DFT results

crystal & space group & system & functional & average volume per atom [Å^3/atom] \\
\hline
monoclinic Zn$_{2}$Mg$_{5}$O$_{7}$ & C2/m, no. 12 & - & HSE & 9.4 \\
HfZr2O6 & P21/c & - & r²SCAN & 11.7 \\
rhombohedral In$_{3}$YSe$_{6}$ & R3, no. 146 & - & r2SCAN+rVV10 & 26.4 \\
tetragonal La$_{2}$Sr$_{29}$O$_{32}$ & I4/mmm, no. 139 & - & HSE & 17.4 \\
Ba2LuSi2O2S4F3 & P4/mmm & - & r²SCAN & 22.7 \\
triclinic Zn$_{8}$Mg$_{3}$SiTe$_{12}$ & P1, no. 1 & - & HSEsol & 29.4 \\
orthorhombic AuKC & Cmcm, no. 63 & - & r²SCAN & 24.2 \\
tetragonal AlCuSiTe$_{4}$ & I-4, no. 82 & - & r2SCAN+rVV10 & 28.5 \\
cubic PdAs$_{3}$ & Im-3, no. 204 & - & GGA-PBEsol & 20.1 \\
triclinic K$_{11}$Pt$_{4}$H$_{4}$S$_{8}$O$_{24}$Br$_{2}$Cl$_{7}$ & P1, no. 1 & spin-paired calculation & r²SCAN & 19.1 \\
orthorhombic Be$_{4}$CuBTe$_{6}$ & C222, no. 21 & - & r2SCAN+rVV10 & 22.1 \\
1T-HfSe2 & P-3m1 & - & r2SCAN+D4 & 25.7 \\
triclinic WTi$_{5}$Zr$_{3}$AlO$_{20}$ & P-1, no. 2 & - & r²SCAN & 10.5 \\
hexagonal Ba$_{5}$Sb$_{3}$ & P6$_{3}$/mcm, no. 193 & - & r2SCAN+rVV10 & 42.4 \\
tetragonal PdSrF$_{4}$ & I4/mcm, no. 140 & - & r²SCAN & 15.1 \\
tetragonal Zr$_{2}$S & P4/nmm, no. 129 & - & r2SCAN+rVV10 & 19.7 \\